crystal	symmetry	case	observed	functional	remark	result
BaInPd	No. 198	-	-	PET-OMat-S (machine-learned potential)	-	longitudinal speed of sound in a polycrystal 2.769 km/s; transverse speed of sound in a polycrystal 1.225 km/s; elastic Debye temperature 129.4 K
GaIn7S2Se6	No. 1	neutral Se vacancy (V_Se) (site 3 of 6), calculated in a cell of 32 atoms	-	GW (G0W0 from r²SCAN)	-	calculated widest gap near the Fermi level 1.014 eV; calculated gap between filled and empty levels 1.014 eV
Ba2Ti2O5	P4/mmm	-	-	r²SCAN+SOC	-	density of states within about 0.4 eV of the Fermi level 0.370 states/eV per atom
Au3Hf3Ir2	No. 189	neutral Ir vacancy (V_Ir), pure-element reservoirs, 24-atom supercell	-	MS1	doubtful: it includes the strain energy of another functional's geometry	defect formation energy 2.1 eV
CaPt7Si2Sr2	No. 12	neutral Pt vacancy (V_Pt) (site 2 of 3), calculated in a cell of 36 atoms	-	HSE06 hybrid DFT	-	density of states within about 0.4 eV of the Fermi level 0.296 states/eV per atom
ZrSSe	P2/m	neutral S vacancy, 24-atom cell, from the pure elements	-	r²SCAN+D3(BJ)	-	defect formation energy 3.7 eV
Ba2LaO6Ru	No. 148	substitutional W on the Ba site (W_Ba), 1 of 8 replaced	-	revTPSS	not the ground state	net spin moment of the cell 8 μB; largest spin moment on one atom 1.449 μB
TiRhGe	-	(11-20) film, about 9 Å thick (on the ordered crystal's own axes), with Co for the outermost Rh	-	DFT (PBEsol)	-	density of states within about 0.2 eV of the Fermi level 0.856 states/eV per atom; spin polarisation near the Fermi level -1.85 %; largest spin moment on one atom 0.786 μB
Al5TaTi4	No. 10	-	-	r2SCAN meta-GGA	-	lattice constant a 6.945 Å; lattice constant b 2.817 Å; lattice constant c 8.630 Å
Cr3Pt5	No. 65	-	-	PBEsol+DMFT	-	largest lasting moment of a d shell in the paramagnet 3.607 μB; largest instantaneous moment of a d shell 3.832 μB
SnS2 (tin(IV) sulfide)	No. 137	-	SnS2 (α): density = 4.5 g/cm³	r²SCAN+D3(BJ)	-	lattice constant a 3.758 Å; lattice constant c 11.00 Å; density 3.909 g/cm³; mean distance to the nearest neighbour 2.414 Å; mean distance from S to its 2 nearest neighbours 2.414 Å
Ga3S2Se	No. 8	isolated sheet, 1 layer thick	-	TM	-	calculated band gap 2.5 eV
Mg3YZn3	No. 176	(0001) surface plane, d_slab = 4.5 Å	-	DFT-LDA	-	work function 4.1 eV
AgCo2Cu2	No. 156	-	-	HSE06 hybrid DFT	doubtful: it includes the strain energy of another functional's geometry	energy of formation 0.1 eV/atom
NbMo4PtAl2	Pm	-	-	r2SCAN meta-GGA	-	lattice constant a 4.888 Å; lattice constant b 4.944 Å; lattice constant c 5.136 Å; density 9.708 g/cm³; mean distance to the nearest neighbour 2.540 Å; mean distance from Pt to its 14 nearest neighbours 2.901 Å
TaW6	No. 148	(10-10) surface plane, d_slab = 6.8 Å	-	HSE06 hybrid DFT	-	density of states within about 0.2 eV of the Fermi level 0.657 states/eV per atom